Simulation summary

formula  theory  remark  log10 of the compensating charge density in e/cm³
niobium-doped WS₂ with a dopant concentration of 10^17.3 cm⁻³, grown at 900 °C and anion share 0  Ours   (r2SCAN)  an upper limit  12
tantalum-doped WSe₂ with a dopant concentration of 10^19.3 cm⁻³, grown at 1100 °C and anion share 0.75  Ours   (r2SCAN)  an upper limit  12
CuGaO₂:Mg ([Mg] = 10^20.5 cm⁻³, growth temperature 1100 °C, anion share 0.3, Cu share 1)  VASP (PBEsol)  -  15.93
Ge, doped with 10^19 cm⁻³ Ga, grown at 700 °C  VASP (PBEsol with hybrid band edges)  an upper limit  12
sodium-doped Cu₂O with a dopant concentration of 10^18 cm⁻³, grown at 1030 °C and anion share 0.8  Ours   (r2SCAN)  -  16.97
niobium-doped MoSe₂ with a dopant concentration of 10^19.78 cm⁻³, grown at 1100 °C and anion share 0.7  HSE06 defect energies with mass action  an upper limit  12
zinc-doped GaP with a dopant concentration of 10^17.45 cm⁻³, annealed at 550 °C after growth at 550 °C, an anion share of 0.45 and a hydrogen partial pressure of 10^−1 bar  VASP (PBEsol)  an upper limit  12
silicon–germanium containing 5% germanium and 10^18.1 gallium atoms/cm³, annealed at 300 °C following growth at 650 °C in a hydrogen ambient of 10^−1 bar  VASP (PBEsol)  an upper limit  12